{"compound": "zinc-blende ZnS(110), with one H2S for each top Zn, a third of them split into SH and H", "system": "reacted HNMe2 (turned into C2H8N (with H from the slab, with no bond to the surface)), coverage 0.82 per nm²", "method": "r²SCAN on r²SCAN+rVV10 geometries", "remark": "the surface is metastable, as it has a lower form; other products may be lower", "change in vacuum level on adsorption (after minus before) [eV]": -0.58}
{"compound": "(001)-oriented anatase TiO2 after surface hydroxylation (4.7 × 10¹⁴ terminal OH groups/cm²)", "system": "adsorbed product of the step O-H* + Ta(NMe2)5 → O-Ta(NMe2)4* + HNMe2, areal coverage of 0.78 per square nanometer", "method": "r²SCAN on r²SCAN+rVV10 geometries", "remark": "the real surface's full reconstruction is left out; the product may have lower forms", "change in vacuum level on adsorption (after minus before) [eV]": -1.33}
{"compound": "hydroxylated α-Al2O3(0001) (15.3 bridging OH/nm²)", "system": "adsorbed product of the step O-H* + AlMe2(OiPr) → O-AlMe(OiPr)* + CH4, areal coverage of 0.73 per square nanometer", "method": "r²SCAN on r²SCAN+rVV10 geometries", "remark": "the product may have lower forms", "change in vacuum level on adsorption (after minus before) [eV]": 0.57}
{"compound": "hydroxylated (-111) face of monoclinic-phase HfO2 bearing 2.3 terminal and 2.3 bridging OH groups per square nanometer", "system": "intact adsorbed SO2, areal coverage of 0.76 per square nanometer", "method": "r²SCAN on r²SCAN+rVV10 geometries", "change in vacuum level on adsorption (after minus before) [eV]": 0.22}
{"compound": "Si(100)-(2×1), with one NH2 and one H on each dimer, and every NH2 on the same side of the row", "system": "intact adsorbed AlMe2(OiPr), coverage 0.85 per nm²", "method": "r²SCAN on r²SCAN+rVV10 geometries", "change in vacuum level on adsorption (after minus before) [eV]": 0.62}
{"compound": "amorphous SiO2 surface with OH at an areal density of 4.1 nm⁻²", "system": "intact adsorbed SiI4, areal coverage of 0.69 per square nanometer", "method": "r²SCAN on r²SCAN+rVV10 geometries", "remark": "one small patch, and a learned potential made the glass; the surface is metastable, as it has a lower form", "change in vacuum level on adsorption (after minus before) [eV]": -0.06}